BrIPb in No. 166, neutral Br_i, 24-atom simulation cell by r2SCAN+D3(BJ) => maximum atomic displacement in the host lattice 0.747 Å
CuLa2Mg4Pt (010) surface in No. 38, film 4.3 angstroms in thickness by HSE => electron work function 2.8 eV
SnGe2 in Cmcm by LDA => density of states within about 0.4 eV of the Fermi energy 0.205 states/eV per atom
CaN2Ta (10-10) surface in No. 166, film 4.5 angstroms in thickness by HSE03+SOC => density of states within about 0.2 eV of the Fermi energy 0.272 states/eV per atom
AgI2Tl (101) surface in No. 140, film 11.1 angstroms in thickness by HSE => electron affinity 3.3 eV
HfSn3S7Se in Cm, neutral Se-on-Sn antisite (next to 5 S and 1 Se), 24-atom cell by HSE06+D3(BJ) => computed width of the largest electronic gap close to E_F 0.688 eV, computed E_gap (HOMO-LUMO) 0.688 eV
orthorhombic MgN2Si, Nb_Si, site fraction 1/8 by GGA-PBEsol (remark: doubtful: differences from other cells or methods may come from unequal k-meshes, smearings or other settings) => maximum site-projected spin moment 0.432 μ_B
Al3As2P (100) surface in No. 5, film 5.9 angstroms in thickness by HISS => electron affinity 4.9 eV
Cu2SnS3 in Imm2, (010) surface, 22.8 Å film by HSE (remark: doubtful) => electron affinity 4.7 eV
GaNb4Sb2 in No. 140 by PET-OMat-S (machine-learned potential) => E_f -0.3 eV atom⁻¹
FPRuSr (100) surface in No. 129, film 6.0 angstroms in thickness by GGA-PBEsol => computed E_g 0.0 eV
CsO3Cl in R3m, Te substituting for Cl, 1 in 7 by r²SCAN => computed width of the largest electronic gap close to E_F 4.406 eV, computed E_gap (HOMO-LUMO) 0.905 eV
BPd6Y2 in No. 166 by GGA-PBEsol (remark: without LO-TO splitting) => highest Γ-point phonon frequency 541 cm-1
CsRbTlBi in Imm2 by r2SCAN+SOC (remark: doubtful: it includes the strain energy of another functional's geometry) => E_f -0.4 eV atom⁻¹
chalcopyrite MgP2Si by HSE => a-axis length 5.711 Å, c-axis length 10.16 Å; vs measured: a = 5.72, c = 10.12 Å (chalcopyrite, 298 K)
B2Fe3Zr in No. 191 by HSE => density of states within about 0.4 eV of the Fermi energy 0.407 states/eV per atom, spin polarization ratio near the Fermi energy 12.86 %, maximum site-projected spin moment 2.688 μ_B
CdHgMgPbSe4 in No. 82 by HSE => volume per atom 31 Å^3/atom
HfN5Sc4 (010) surface in No. 71, film 4.5 angstroms in thickness by HSE (remark: doubtful: it includes the strain energy of another functional's geometry) => surface energy per unit area 1.5 J m-2
AgCrTe2 in R-3m, (11-20) surface, 7.9 Å film by LDA (remark: doubtful) => density of states within about 0.2 eV of the Fermi energy 0.220 states/eV per atom
GaNi2Zr, (110)-oriented film, thickness of about 8 Å, with substitution of the outermost Ga by In by AM05 => electron work function 3.5 eV
Sc8Si3Te4Se in R-3m, neutral Sc vacancy (next to 1 Se, 2 Si and 3 Te), 32-atom cell, from the pure elements by GAM (remark: doubtful: it includes the strain energy of another functional's geometry) => formation energy E_f 2.2 eV
ordered Ga0.5Al0.5As0.5Sb0.5 (010) surface in No. 8, film 8.0 angstroms in thickness by HSE => computed E_g 0.0 eV
Ti2TaBi, (110) film, about 12 Å thick by SOGGA => electron work function 4.2 eV
AlInSe3 in No. 160, 2D sheet, number of layers: 1 by LDA+SOC => average electron effective mass 0.17 m0